First-principles data

formula	space group	case	method	remark	Seebeck coefficient at 600 K and a carrier concentration of 1e+18 cm⁻³ [μV/K]	Seebeck coefficient at 600 K and a carrier concentration of 1e+19 cm⁻³ [μV/K]	Seebeck coefficient at 600 K and a carrier concentration of 1e+20 cm⁻³ [μV/K]	Seebeck coefficient at 600 K and a carrier concentration of 1e+21 cm⁻³ [μV/K]
O9Si3SrZr	No. 188	n-type conduction	r²SCAN+SOC	-	-632	-436	-257	-145
S4Sn3	No. 166	hole-type charge carriers	HSE06+SOC	-	8	8	9	11
fersmite (CaNb2O6)	-	n-type conduction	r²SCAN+SOC	The electrons are so heavy that they may hop rather than move in bands, which the calculation assumes	-840	-642	-444	-244
AgCNO	No. 11	n-type conduction	HSE06+SOC	-	-697	-499	-306	-139
CaPdTe	P63/mmc	electrons	r²SCAN+SOC	The undoped crystal's own electrons and holes change the coefficient by 10 μV/K or more up to 10¹⁸ per cm³ at 300 K, up to 10¹⁹ at 600 K and up to 10²⁰ at 900 K, and the second set's often at heavier doping and lower temperature too. Those values, of which some even have their sign reversed, hang on the gap, and on giving electrons and holes the same relaxation time. r2SCAN usually makes a gap too narrow. HSE06 gives these bands a gap of 0.14 eV	16	-94	-216	-168
Cu2O	No. 224	hole-type charge carriers	r²SCAN+SOC	The undoped crystal's own electrons and holes change the coefficient by 10 μV/K or more up to 10¹⁸ per cm³ at 600 K and up to 10¹⁹ at 900 K, and the second set's often at heavier doping and lower temperature too. Those values, of which some even have their sign reversed, hang on the gap, and on giving electrons and holes the same relaxation time. r2SCAN usually makes a gap too narrow. HSE06 gives these bands a gap of 1.92 eV	675	514	330	178
AlN	No. 225	hole-type charge carriers	r²SCAN+SOC	-	729	531	335	152
MoN3Y	No. 11	n-type conduction	HSE06+SOC	-	-581	-384	-198	-76
FLaTe	No. 194	hole-type charge carriers	HSE06+SOC	-	504	311	150	72
SSeW	No. 164	hole-type charge carriers	r²SCAN+SOC	The undoped crystal's own electrons and holes change the coefficient by 10 μV/K or more up to 10¹⁸ per cm³ at 900 K, and the second set's often at heavier doping and lower temperature too. Those values hang on the gap, and on giving electrons and holes the same relaxation time. r2SCAN usually makes a gap too narrow. HSE06 gives these bands a gap of 1.33 eV	551	354	168	61
P3Ru	No. 2	n-type conduction	HSE06+SOC	-	-642	-445	-254	-97
Ag2GeIn2Se6	No. 9	hole-type charge carriers	HSE06+SOC	-	667	469	280	124